{"compound": "free-standing (101) slab of polar orthorhombic (Pca21) ZrO2 with 12 cation layers", "system": "polar c axis, F⁻ adsorption on the positive face and F-for-O substitution on the negative face, 1 of each per 37 Å² surface cell", "method": "r²SCAN+rVV10", "remark": "not checked against measurements", "effective coordination number in cation layer 1 (counted from the polarization's positive face)": 5.1, "effective coordination number in cation layer 2 (counted from the polarization's positive face)": 6.6, "effective coordination number in cation layer 3 (counted from the polarization's positive face)": 6.8, "effective coordination number in cation layer 4 (counted from the polarization's positive face)": 6.7, "effective coordination number in cation layer 5 (counted from the polarization's positive face)": 6.8, "effective coordination number in cation layer 6 (counted from the polarization's positive face)": 6.8}
{"compound": "H-terminated GaN(0001)-(2×2) with N adatoms", "system": "reaction Mg(C5H5)2(g) + H* → MgC5H5* + C5H6(g) (exchange with a surface group; the molecule's C atom bonds to the surface group's H atom, and the rest of the molecule stays on the surface) at a surface N adatom, surface cell area 1.05 nm²", "method": "rev-vdW-DF2//r²SCAN+rVV10", "remark": "not checked against measurements", "adsorption energy before reaction (negative if bound) [eV]": -0.81, "reaction energy (from the separated reactants to the separated products) [eV]": 0.59, "reaction energy (from the separated reactants to the adsorbed products, before desorption) [eV]": 0.15, "desorption energy of the gaseous product [eV]": 0.44}
{"compound": "subsurface B migration toward the (110) surface of Ta", "system": "boron at 1.6 atoms per nm², moving from its lowest energy minimum at depths of 2.15 to 4.3 Å to its lowest at depths up to 2.15 Å", "method": "r²SCAN+rVV10 + harmonic transition-state theory on rescaled rev-vdW-DF2 geometries and vibrations", "remark": "not checked against measurements", "log10 of the rate constant in s⁻¹ (200 °C)": -1.3, "log10 of the rate constant in s⁻¹ (300 °C)": 1.2, "log10 of the rate constant in s⁻¹ (400 °C)": 3.0}
{"compound": "gaseous aminotrimethylsilane (SiMe3(NH2))", "system": "Si atom (bonded to N and 3 C), molecule in vacuo", "method": "r²SCAN on r²SCAN+rVV10 geometries", "Bader charge of Si (ground state) [e]": 2.88, "Bader charge of Si (with the core hole, counting its charge) [e]": 2.20}
{"compound": "SiH(NMe2)3 adsorbed on bare C54-TiSi2(001)", "system": "coverage 0.64 per nm², intact", "method": "r²SCAN+rVV10", "remark": "the thin slab distorts; the surface is metastable, as it has a lower form", "deformation energy of the surface [eV]": 0.03, "deformation energy of the adsorbate [eV]": 0.13, "interaction energy of the deformed adsorbate and surface [eV]": -1.47, "nonlocal dispersion term of the adsorption energy [eV]": -0.63}
{"compound": "amorphous HfO2 and amorphous SiO2 between TiN(001) electrodes with 1.7 more O per nm²", "system": "model's 5 O atoms bonded to three Hf and one Ti in the amorphous HfO2 in a stack", "method": "PBEsol on r²SCAN geometries", "remark": "atoms' shifts narrowly missed their lab check; one small model of the interface; the shift's zero is unsure by a few tenths of an eV", "mean initial-state O 1s binding-energy shift (relative to the mean line 3 to 5.5 Å from the metal in the amorphous HfO2) [eV]": 0.16, "lowest initial-state O 1s binding-energy shift (relative to the mean line 3 to 5.5 Å from the metal in the amorphous HfO2) [eV]": 0.03, "highest initial-state O 1s binding-energy shift (relative to the mean line 3 to 5.5 Å from the metal in the amorphous HfO2) [eV]": 0.29}
{"compound": "ferroelectric LiNbO3", "space_group": "R3c", "system": "In on Nb's site", "method": "DD-RSH-CAM", "remark": "a charge may not be stable", "transition level above valence band (+3/+2) [eV]": 1.88, "transition level below conduction band (+3/+2) [eV]": 4.42, "transition level above valence band (+2/+1) [eV]": 1.90, "transition level below conduction band (+2/+1) [eV]": 4.40, "transition level above valence band (+1/-1) [eV]": 2.16, "transition level below conduction band (+1/-1) [eV]": 4.13}
{"compound": "gas-phase reaction GaMe3(OH2) → GaMe3 + H2O", "method": "a collision-limit estimate on CCSD(T)//PBE0-D3(BJ)", "remark": "not checked against measurements", "log10 of an upper bound on the high-pressure rate constant in s⁻¹ (200 °C)": 12.3, "log10 of an upper bound on the high-pressure rate constant in s⁻¹ (300 °C)": 12.9}